{"formula": "gaseous In(OH)(Me-amd)2", "case": "name: bis(N,N'-dimethylacetamidinato)(hydroxo)indium", "xc": "binary-encounter-Bethe (BEB) theory on Hartree-Fock orbitals with an ωB97M-V threshold", "remark": "not checked against measurements", "electron-impact total ionization cross section (TICS) at 50 eV [Å²]": 30.5, "electron-impact total ionization cross section (TICS) at 70 eV [Å²]": 33.1, "electron-impact total ionization cross section (TICS) at 100 eV [Å²]": 32.8, "electron-impact total ionization cross section (TICS) at 200 eV [Å²]": 26.8, "electron-impact total ionization cross section (TICS) at 500 eV [Å²]": 16.2, "electron-impact total ionization cross section (TICS) at 1000 eV [Å²]": 9.92}
{"formula": "hydroxyl-terminated bixbyite In2O3(111) with 3.4 bridging OH groups per square nanometer", "case": "reacted MoF6 (split into F5MoO (with O from the slab, on In) and F (on In)), areal coverage of 0.56 per square nanometer", "xc": "r2SCAN on r2SCAN+rVV10 geometries", "remark": "other products may be lower", "adsorbate-induced vacuum level shift relative to the adsorbate-free surface [eV]": 0.73}
{"formula": "cubic diamond (C)", "case": "(Sn_C + Va_C) complex, N↑ − N↓ equivalent to 1 μB at q = -1 and 0 μB at q = -2", "xc": "r2SCAN", "remark": "such energies were too low in their lab check", "vertical emission energy for recombination of a conduction band electron with the defect in charge state -1 [eV]": 1.62, "vertical optical transition energy for electron ionization at q = -2 [eV]": 1.66, "vertical emission energy for radiative capture of a hole by the defect in charge state -2 [eV]": 2.70, "vertical photoionisation energy for hole release from charge state -1 [eV]": 2.74}
{"formula": "the reaction SiCl2CH3* → CH3* + SiCl2* on W(110)", "xc": "harmonic transition-state theory on rev-vdW-DF2", "remark": "this method missed its lab check on barriers; only an estimate, as no saddle converged; further bonds break past the saddle", "log10 of the forward rate constant in s⁻¹ at 200 °C": 2.6, "log10 of the forward rate constant in s⁻¹ at 300 °C": 4.4, "log10 of the forward rate constant in s⁻¹ at 400 °C": 5.7, "lg(k_rev/s⁻¹) at 300 °C, site-normalised, unit coverages": 3.6}
{"formula": "Sn-alloyed polar Pca2₁ Hf0.5Zr0.5O2 with Sn on 6.25% of cation sites", "case": "single-domain (111) epitaxial film at +2% in-plane biaxial strain, single Hf15Zr15Sn2O64 SQS, 1 ∥ long axis, 3 ∥ polarization defined relative to the fluorite phase", "xc": "PBEsol", "remark": "not checked against measurements", "out-of-plane d33,f of a substrate-clamped film [pm/V]": -1.78}
{"formula": "reaction Si2H6* → 2 SiH3* on Ni-terminated δ-Ni2Si(100) (axes b < a < c) precovered with 5.7 Cl per nm²", "case": "slab cell with a surface area of 1.05 nm²", "xc": "rev-vdW-DF2", "remark": "this method missed its lab check on clean surfaces' barriers; a lower path, on which other bonds change too, may exist; the clean surface was searched harder than the layer", "change in apparent activation energy relative to the clean surface, both measured from the gas phase [eV]": 1.70}
{"formula": "amorphous Ga-Zn oxide (Ga:Zn = 2:1)", "case": "O atom (bonded to 2 Ga and 1 Zn; 2.65 Å from the defect) at an O vacancy holding two H (charge +2; as one H on metal and a hydroxyl; the missing O was bonded to 2 Ga and 2 Zn; nearest metals Ga at 1.9 Å, Zn at 1.9 Å, Ga at 2.4 Å, Zn at 2.5 Å and Zn at 3.3 Å)", "xc": "r2SCAN", "remark": "not checked against measurements; a learned potential made the glass; without the cell's charged background, about 0.2 eV higher per unit of positive charge; with the core hole its sign may differ", "initial-state ΔBE(O 1s) vs. the O mean in the defect-free film [eV]": -0.27, "defect-induced initial-state shift in the O 1s binding energy of the same atom [eV]": -0.03}
{"formula": "a shorted capacitor of polar (Pca21) Hf0.5Zr0.5O2 (001) between O-ended RuO2(100) electrodes", "case": "8 cation planes thick, ordered alloy, rutile RuO2 strained to fit the film, abrupt single-domain model, polarization counted from cubic fluorite, with 1/2 O added for each outermost cation at its top interface, polarized away from the top interface, planes counted from the interface that the polarization points away from", "xc": "r2SCAN+rVV10", "remark": "not checked against measurements; the film became distorted at an interface", "out-of-plane polar cation–anion displacement in cation layer 1 [Å]": -0.01, "out-of-plane polar cation–anion displacement in cation layer 2 [Å]": 0.11, "out-of-plane polar cation–anion displacement in cation layer 3 [Å]": 0.17, "out-of-plane polar cation–anion displacement in cation layer 4 [Å]": 0.17, "out-of-plane polar cation–anion displacement in cation layer 5 [Å]": 0.18, "out-of-plane polar cation–anion displacement in cation layer 6 [Å]": 0.17}
{"formula": "reaction Cu(hfac)(vtms)* → Cu(hfac)* + vtms* on Al-terminated θ-CuAl2(001) precovered with 5.5 C2H5 per nm²", "case": "1.83 nm² cell, hfac: hexafluoroacetylacetonate, vtms: vinyltrimethylsilane, SiC5H12", "xc": "RPBE//rev-vdW-DF2", "remark": "the surface itself rearranges; it may split as it lands; no saddle was found on the path; the reactant is unbound in this method, so this means little", "energy barrier of the proposed pathway from the adsorbed reactant [eV]": 1.38}
{"formula": "solid Hf2(C6H15NSi)2(NMe2)4 (C6H15NSi has SMILES CC[Si]([N-2])(CC)CC)", "case": "molecular crystal, sp. gr. P21/c, Z(primitive) = 2, assumed isotypic with the Ti analogue", "xc": "PBE0-D4//rev-vdW-DF2", "remark": "the same calculation in rev-vdW-DF2 missed its lab check on differences between like compounds; melting and decomposition are ignored; this method overstates metal-organics' vapor pressures, on average over tenfold", "log10 of the vapor pressure in Pa at 25 °C": -1.2, "log10 of the vapor pressure in Pa at 125 °C": 4.1, "log10 of the vapor pressure in Pa at 175 °C": 5.9, "log10 of the vapor pressure in Pa at 225 °C": 7.3, "temperature at which the vapour pressure of the solid reaches 1 Torr [K]": 354}
{"formula": "clean Co(0001) surface", "case": "C atom (in CH3; bonded to 3 H, and to 3 Co of the surface) of the adsorbed product of the step OMe* → O* + CH3* (earlier: OMe is adsorbed alone), areal coverage of 1.19 per square nanometer", "xc": "r2SCAN on r2SCAN+rVV10 geometries", "remark": "the product may have lower forms", "net Bader charge of the carbon atom in the ground state [e]": -0.48, "Bader charge on C in the core-hole state, including the charge of the hole [e]": -1.23, "increase in the adsorbate's Bader electron population with the core hole (an overestimate of the charge transfer)": 0.66}
{"formula": "orthorhombic Ta3N5", "case": "Bi_Ta, 4c site, 6-fold coordinated by nitrogen, average site–N distance 2.08 Å", "xc": "r2SCAN with HSE06 band edges", "remark": "spin-orbit coupling matters here, and is left out", "(4+/0) CTL above the VBM [eV]": 0.48, "(4+/0) CTL below the CBM [eV]": 1.79, "(0/2-) CTL above the VBM [eV]": 1.33, "(0/2-) CTL below the CBM [eV]": 0.94}
{"formula": "CH3CHC* dissociation to CH2CHC* + H* on the (110) face of Al-terminated D0₂₃ (ZrAl3-type) ZrAl3", "xc": "harmonic transition-state theory on rev-vdW-DF2", "remark": "this method missed its lab check on barriers", "log10 of the forward rate constant in s⁻¹ at 200 °C": 1.7, "log10 of the forward rate constant in s⁻¹ at 300 °C": 3.6, "log10 of the forward rate constant in s⁻¹ at 400 °C": 5.0, "lg(k_rev/s⁻¹) at 300 °C, site-normalised, unit coverages": 4.0}
{"formula": "clean GaAs(111)A-2×2", "case": "reaction AsH2C(CH3)3(g) → AsHC(CH3)3* + H* (dissociative adsorption; AsHC(CH3)3 goes to the Ga atom and H to the As atom) at two bonded surface atoms (bare Ga and bare As), 1.66 nm² cell", "xc": "r2SCAN+rVV10", "d_As-Ga (new bond, final state) [Å]": 2.43, "d_H-As (new bond, final state) [Å]": 1.51}
{"formula": "gas-phase ion-pair formation e⁻ + Co(allyl)(CO)2 → Co(allyl)(CO)⁻ + CO⁺ + e⁻", "xc": "CCSD(T)//ωB97X-D3(BJ)", "remark": "not checked against measurements; some of this molecule's thresholds have a large triples correction; spin-contaminated", "reaction threshold energy from thermochemistry at 0 K [eV]": 14.89}
{"formula": "reaction Rh(C2H4)2(Cp)* → Rh(C2H4)(Cp)* + C2H4* on Rh(211) precovered with 7.9 NH per nm²", "case": "slab cell with a surface area of 1.78 nm²", "xc": "harmonic transition-state theory on r2SCAN+rVV10//rev-vdW-DF2", "remark": "the same calculation in rev-vdW-DF2 missed its lab check on clean surfaces' barriers; the layer rearranges into a higher form than its reference, and a lower one may exist; the slab's lower magnetic state isn't used; may be too fast, as any rise to the separated fragments isn't counted", "log10 of the forward rate constant in s⁻¹ at 200 °C": 5.2, "log10 of the forward rate constant in s⁻¹ at 300 °C": 6.1, "log10 of the forward rate constant in s⁻¹ at 400 °C": 6.8}
{"formula": "Al3Ir", "sg": "P63/mmc, no. 194", "xc": "RPBE on rescaled r2SCAN geometries", "remark": "not checked against measurements", "bulk Sharvin conductance per unit area in the [10-10] direction at room temperature [×10¹⁵ S/m²]": 0.255}
{"formula": "ferroelectric LiTaO3", "sg": "R3c, no. 161", "case": "Ba_Ta, Δμ_i = 0 for all elements, relative to the elemental phases", "xc": "r2SCAN with HSE06 band edges", "remark": "not converged with the cell's size; not checked against measurements", "defect formation energy E^f for a mid-gap Fermi level [eV]": 7.37, "equilibrium charge state for a mid-gap Fermi level [e]": -3}
{"formula": "isolated Al adatom on Pt(111) under 3% biaxial tensile strain", "xc": "RPBE", "remark": "not checked against measurements", "hopping diffusion barrier E_hop along the lowest-barrier direction [eV]": 0.250, "E_exch, barrier for swapping with a top-layer atom [eV]": 0.345}
{"formula": "interstitial O near the interface of SiO2 on the polar faces of 4H-SiC", "case": "2.0 Å into the amorphous SiO2 from interface 2, the C face, (000-1), of 4H-SiC against SiO2, bonded to 1 O + 1 Si at charge 0, bonded to 2 Si at charge -2, Fermi level at the VBM of 4H-SiC, against O2 molecules", "xc": "r2SCAN", "remark": "one site in one model; its rebonding leaves an atom further out short of a bond; not converged with the cell's size; its depth differs with its charge; not checked against measurements", "ΔE_f, charge state -2 [eV]": 3.62}
{"formula": "amorphous mixed oxide of indium, gallium and zinc in the atomic proportions 2:1:3", "case": "O atom (bonded to 1 In and 3 Zn; 3.92 Å from the defect) at interstitial H (charge +1; as a hydroxyl; nearest metals Zn at 2.3 Å, Ga at 2.5 Å, Ga at 2.6 Å, In at 2.6 Å and In at 2.9 Å)", "xc": "LAK on r2SCAN geometries", "remark": "such values missed their lab check; a learned potential made the glass", "¹⁷O quadrupole coupling constant (C_Q) [MHz]": 0.90}
{"formula": "interstitial O near the interface of amorphous HfO2 on amorphous InGaZn4O7", "case": "1.0 Å into the amorphous InGaZn4O7 from interface 2, bonded to 2 O at charge +2, bonded to 2 Hf + 1 Zn at charge -2", "xc": "r2SCAN", "remark": "one site in one model; shallow levels aren't counted; includes a wider rearrangement of the stack; the defect moves or rebonds away from this site; its depth differs with its charge", "equilibrium charge state for E_F = E_VBM of a-InGaZn4O7 [e]": 2, "defect charge state with the Fermi level at the conduction band edge of amorphous InGaZn4O7 [e]": -2}
{"formula": "α-Al2O3", "sg": "R-3c", "case": "Au on Al's site, charge 0, spin 1, about C3 symmetry, nucleus: Al with 6 O at 1.86 to 2.00 Å, 2.74 Å from the atom with the most spin", "xc": "PBEsol on HSE06 geometries", "e²qQ/h of ²⁷Al [MHz]": 3.48, "spin density integrated over the atom's Voronoi cell [electrons]": -0.003}
{"formula": "single Rh adatom on one-layer MoTe2", "xc": "transition-state theory on rev-vdW-DF2 with r2SCAN+rVV10's prefactor", "remark": "the same calculation in r2SCAN+rVV10 missed its lab check on barriers", "per-path rate constant for hopping in the lowest-barrier direction at 25 °C [s⁻¹]": 0.011, "per-path rate constant for hopping in the lowest-barrier direction at 100 °C [s⁻¹]": 11, "per-path rate constant for hopping in the lowest-barrier direction at 250 °C [s⁻¹]": 27000, "per-path rate constant for hopping in the lowest-barrier direction at 400 °C [s⁻¹]": 2.1e+06}
{"formula": "a-GaZnO (Ga:Zn = 1:5)", "case": "Zn atom (bonded to 4 O at 1.92 to 2.01 Å), no defects, quench #4", "xc": "r2SCAN with semicore states", "remark": "such values missed their lab check; a learned potential made the glass; the sign means little, as η is near 1", "electric quadrupole interaction constant C_Q(⁶⁷Zn) [MHz]": -11.4}
{"formula": "neutral aqueous hydrolysis of Si(OH)F2–OSiH3 (a cluster mimicking SiO2) at the Si–O bond", "case": "without additional explicit water molecules, etchant 1 mol L⁻¹, associative route", "xc": "ωB97M-V/SMD//B3LYP-D4", "remark": "this method missed its lab check", "gas-phase ΔE_el part of the activation Gibbs energy at 25 °C [kJ/mol]": 100.3, "continuum solvation component of the Gibbs free energy barrier at 25 °C [kJ/mol]": -8.4, "ΔZPE‡ at 25 °C [kJ/mol]": 1.2, "thermal enthalpy term ΔH‡_therm of the Gibbs energy of activation at 25 °C [kJ/mol]": -4.6, "entropic contribution (−TΔS‡) to the Gibbs free energy of activation at 25 °C [kJ/mol]": 32.2}
{"formula": "wurtzite AlN", "sg": "P63mc, no. 186", "case": "(Sc_Al + Zr_Al) complex, 0 charge state, S = 1/2, symmetry close to C1", "xc": "r2SCAN on HSE06 geometries", "sum of Al atomic spin populations [electrons]": 0.14, "sum of N atomic spin populations [electrons]": 0.26, "sum of Sc atomic spin populations [electrons]": 0.29, "sum of Zr atomic spin populations [electrons]": 0.31}
{"formula": "Mn at the coincidence boundary between Mo (110) and hexagonal wurtzite AlN (000-1) terminated by N", "case": "area per solute 0.84 nm², supercell with 6:5 surface cells, rotation angle 19.5°, in-plane strains in AlN of 1.4% and -0.6%", "xc": "r2SCAN", "remark": "this method missed its lab check; an idealized interface, with no sites tried inside the AlN; includes a transfer of charge that parted faces wouldn't have", "change in ideal work of separation per segregant atom, Rice-Wang thermodynamic model, segregant on the AlN fracture surface (negative if embrittling) [eV]": -2.32, "change in ideal work of separation per unit area on solute segregation, solute remaining on the AlN surface [J/m2]": -0.44}
{"formula": "a-InGaO (In:Ga = 1:5)", "case": "Ga atom (with a share of the trapped electrons; neighbours O at 1.96, 1.97, 2.00 and 2.05 Å; nearest metal Ga at 2.50 Å; 1.79 Å from the defect) at an O vacancy (charge 0; the missing O was bonded to 3 Ga; nearest metals Ga at 1.4 Å, Ga at 1.8 Å, Ga at 2.2 Å, Ga at 3.4 Å and Ga at 3.4 Å)", "xc": "r2SCAN", "remark": "not checked against measurements; a learned potential made the glass; with the core hole its sign may differ", "initial-state ΔBE(Ga 1s) vs. the Ga mean in the defect-free film [eV]": 0.01, "defect-induced initial-state shift in the Ga 1s binding energy of the same atom [eV]": 0.04}
{"formula": "2H-MoS2 (P63/mmc) with O on 6.25% of the S sites (2.3×10²¹ cm⁻³)", "case": "bulk layered crystal, periodic array of neutral dopants, at the undoped r2SCAN+rVV10 lattice, no spin-orbit coupling", "xc": "LAK on r2SCAN+rVV10 geometries", "remark": "not checked against measurements", "E_K − E_c in the undoped host [eV]": 0.039, "change on doping of the K conduction-band valley energy relative to E_C [eV]": -0.195}
{"formula": "cassiterite (SnO2)", "case": "Ga_Sn, M_tot = 2 μ_B at q = +1, M_tot = 1 μ_B at q = 0, metastable state at q = 0", "xc": "DD-r2SCAN", "remark": "from an extrapolated curve; such values missed their lab check", "Franck–Condon energy E_FC in final charge state +1, from the ground-state geometry of initial charge state 0 [eV]": 1.32, "Huang-Rhys parameter for charge state +1, from the relaxed geometry of charge state 0": 42}
{"formula": "MgZnO2", "sg": "Pmc21", "case": "Au on Zn's site, an ordered alloy", "xc": "DD-RSH-CAM", "remark": "this method missed its lab check on levels", "zero-phonon line for electron capture in charge state +1 [eV]": 3.18, "relaxation energy for electron capture in charge state +1 [eV]": 2.05, "avg. phonon energy (e⁻ capture at q = +1) [meV]": 58, "lower limit of the Huang-Rhys parameter for electron capture at q = +1": 35.1, "classical ΔE_b for nonradiative electron capture at charge +1 [eV]": 0.16, "E_em (radiative e⁻ capture, initial charge +1) [eV]": 1.13}